According to HSE06, Mo<sub>2</sub>NiO<sub>7</sub> (No. 2) has a net spin moment of 0.00 Bohr magnetons per atom.